Simulation summary

r²SCAN gives ZnFe2GeN4 in Pc a largest atomic moment of 3.29 μB and a magnetisation of 0.00 T. r²SCAN gives Sr2Mo2O5 in Cmmm a largest atomic moment of 0.95 μB, a magnetisation of 0.00 T and a size of the spin polarisation at Fermi level of 0.00 %. r2SCAN+U+rVV10 predicts that K2ScAlV8Si15O46 in P1 (remark: the magnetic order is undecided) has a largest atomic moment of 1.57 μB, a magnetisation of 0.04 T and a lead of parallel spins over the best other order of -9 meV per magnetic atom. r2SCAN+U+rVV10 gives SnMo2O6 in P2_1/c (remark: the magnetic order is undecided) a largest atomic moment of 1.25 μB, a magnetisation of 0.44 T, a size of the spin polarisation at Fermi level of 100 % and a lead of parallel spins over the best other order of 0.0 meV per magnetic atom. r2SCAN+U predicts that Mn2AlO2F3 in P2_1 has a largest atomic moment of 4.26 μB, a magnetisation of 0.00 T and a lead of parallel spins over the best other order of -18 meV per magnetic atom. r2SCAN+U gives NiCr2GeO6 in Pnma a largest atomic moment of 2.31 μB, a magnetisation of 0.00 T and a lead of parallel spins over the best other order of -34 meV per magnetic atom. r²SCAN gives MoFeC in Fdd2 a largest atomic moment of 2.54 μB, a magnetisation of 0.85 T, a size of the spin polarisation at Fermi level of 40 % and a lead of parallel spins over the best other order of 24 meV per magnetic atom. r²SCAN gives Ru3O5(OH) in Pmn2_1 a largest atomic moment of 0.65 μB, a magnetisation of 0.00 T and a size of the spin polarisation at Fermi level of 0.00 %. r²SCAN predicts that Co2VGa in Fm-3m has a largest atomic moment of 1.12 μB, a magnetisation of 0.50 T, a size of the spin polarisation at Fermi level of 100 % and a lead of parallel spins over the best other order of 102 meV per magnetic atom. As measured, it has a saturation moment per atom of 0.487 μB (L2_1). r2SCAN+U predicts that Cu3MgO4 in P-43n has a largest atomic moment of 0.62 μB, a magnetisation of 0.00 T and a lead of parallel spins over the best other order of -20.5 meV per magnetic atom. r2SCAN+U gives Cu3Fe8GeO16 in P-4m2 (remark: the magnetic order is undecided) a largest atomic moment of 3.94 μB, a magnetisation of 0.04 T, a size of the spin polarisation at Fermi level of 100 % and a lead of parallel spins over the best other order of -39 meV per magnetic atom. r²SCAN predicts that LiMnOs3 in C2/m has a largest atomic moment of 3.72 μB, a magnetisation of 0.00 T, a size of the spin polarisation at Fermi level of 0.00 % and a lead of parallel spins over the best other order of -248 meV per magnetic atom. r²SCAN gives Pt3AlO2 in R-3m (remark: the magnetic order is undecided) a largest atomic moment of 0.46 μB, a magnetisation of 0.17 T, a size of the spin polarisation at Fermi level of 25 % and a lead of parallel spins over the best other order of 0.0 meV per magnetic atom. r²SCAN gives Sr2NiO4 in I4/mmm (remark: the magnetic order is undecided) a largest atomic moment of 0.52 μB, a magnetisation of 0.08 T, a size of the spin polarisation at Fermi level of 76 % and a lead of parallel spins over the best other order of 1 meV per magnetic atom. r²SCAN gives NaTlFeSc2S5 in P3m1 a largest atomic moment of 3.21 μB, a magnetisation of 0.00 T and a lead of parallel spins over the best other order of -108.9 meV per magnetic atom. r²SCAN gives Ca2Ge2O6(O2) in P-1 a largest atomic moment of 0.61 μB, a magnetisation of 0.00 T and a lead of parallel spins over the best other order of -5 meV per magnetic atom. r²SCAN gives PrMn2GeSi in I4mm (remark: 4f moments left out) a largest atomic moment of 3.58 μB, a magnetisation of 0.00 T, a size of the spin polarisation at Fermi level of 0.00 % and a lead of parallel spins over the best other order of -86 meV per magnetic atom. r²SCAN predicts that NaTcO(AsO4) in Pnma has a largest atomic moment of 1.48 μB, a magnetisation of 0.00 T and a lead of parallel spins over the best other order of -166 meV per magnetic atom. r²SCAN gives K4HfTi3Te8 in R-3m (remark: the magnetic order is undecided) a largest atomic moment of 1.16 μB, a magnetisation of 0.09 T, a size of the spin polarisation at Fermi level of 100 % and a lead of parallel spins over the best other order of 0.0 meV per magnetic atom. r²SCAN gives Ti4Ta5Zn4Sn6Ge2 in P4/mbm (remark: the magnetic order is undecided) a largest atomic moment of 0.45 μB, a magnetisation of 0.02 T, a size of the spin polarisation at Fermi level of 3 % and a lead of parallel spins over the best other order of 2.5 meV per magnetic atom. r²SCAN predicts that Ti2MnFeRuCu in P4/nmm has a largest atomic moment of 3.55 μB, a magnetisation of 0.00 T, a size of the spin polarisation at Fermi level of 0.00 % and a lead of parallel spins over the best other order of -102 meV per magnetic atom. r2SCAN+U predicts that NiGeWO6 in Pbcn (remark: the magnetic order is undecided) has a largest atomic moment of 1.68 μB, a magnetisation of 0.25 T and a lead of parallel spins over the best other order of 0.0 meV per magnetic atom. r2SCAN+rVV10 predicts that V2OS3 in P2_1/m (remark: the magnetic order is undecided) has a largest atomic moment of 0.95 μB, a size of the spin polarisation at Fermi level of 83 % and a lead of parallel spins over the best other order of 3 meV per magnetic atom. r²SCAN gives α′-FeCo a largest atomic moment of 3.09 μB, a magnetisation of 2.46 T, a size of the spin polarisation at Fermi level of 18 % and a lead of parallel spins over the best other order of 339 meV per magnetic atom. As measured, it has an ordered moment of 2.9 μB (for Fe, ordered alloy, neutron diffraction and magnetometer) and a saturation magnetisation of 2.433 T (wairauite).